Computed values

Crystal; Space group; Functional; Result
B4C; Cm, monoclinic; r2SCAN; "electron effective mass in the lightest direction 0.45 mₑ; electron effective mass in the heaviest direction 1.28 mₑ; interband spacing to the next-higher band at the electron band edge 0.98 eV; smallest vertical gap to the next band up among states near the conduction band edge 0.38 eV; magnitude of the exchange splitting of the conduction band edge 0.00 eV; minimum eigenvalue of the hole effective-mass tensor 0.37 mₑ"
Al2Zn2O5; R3m, rhombohedral; r2SCAN; "electron effective mass in the lightest direction 0.33 mₑ; electron effective mass in the heaviest direction 0.35 mₑ; interband spacing to the next-higher band at the electron band edge 1.97 eV; smallest vertical gap to the next band up among states near the conduction band edge 1.67 eV; magnitude of the exchange splitting of the conduction band edge 0.00 eV; minimum eigenvalue of the hole effective-mass tensor 2.03 mₑ"
Ga2GeTe; I-42d, tetragonal; r2SCAN; "electron effective mass in the lightest direction 0.05 mₑ; electron effective mass in the heaviest direction 0.06 mₑ; interband spacing to the next-higher band at the electron band edge 0.65 eV; smallest vertical gap to the next band up among states near the conduction band edge 0.56 eV; magnitude of the exchange splitting of the conduction band edge 0.00 eV; minimum eigenvalue of the hole effective-mass tensor 0.30 mₑ"
PdCuRbS5; P21/m, monoclinic; r2SCAN+rVV10; "electron effective mass in the lightest direction 1.68 mₑ; electron effective mass in the heaviest direction 2.79 mₑ; electron density-of-states effective mass 4.88 mₑ; interband spacing to the next-higher band at the electron band edge 0.04 eV; smallest vertical gap to the next band up among states near the conduction band edge 0.00 eV; magnitude of the exchange splitting of the conduction band edge 0.00 eV"
InAsO3; R3m, rhombohedral; r2SCAN; "electron effective mass in the lightest direction 0.45 mₑ; electron effective mass in the heaviest direction 0.62 mₑ; interband spacing to the next-higher band at the electron band edge 2.27 eV; smallest vertical gap to the next band up among states near the conduction band edge 2.16 eV; magnitude of the exchange splitting of the conduction band edge 0.00 eV; minimum eigenvalue of the hole effective-mass tensor 2.25 mₑ"
Sn2Mg2As3P; C2, monoclinic; r2SCAN+rVV10; "electron effective mass in the lightest direction 0.11 mₑ; electron effective mass in the heaviest direction 0.13 mₑ; interband spacing to the next-higher band at the electron band edge 0.57 eV; smallest vertical gap to the next band up among states near the conduction band edge 0.50 eV; magnitude of the exchange splitting of the conduction band edge 0.00 eV; minimum eigenvalue of the hole effective-mass tensor 0.27 mₑ"